| Crystal | Symmetry | Theory | Enthalpy of formation [eV atom⁻¹] |
|---|---|---|---|
| MgScCoNi3 | R3m, #160 | PET-OMat-S (machine-learned potential) | -0.3 |